Simulation summary

| compound | space group | system | method | result |
|---|---|---|---|---|
| HfSiO4 | No. 216 | +1% equibiaxial strain in (001) | HSE06@PBE | calculated smallest direct gap 6.342 eV |
| ordered HfGe0.5Si0.5O4 | No. 47 | - | PET-OMAD-S (machine-learned potential) | volume 10.7 Å³ per atom |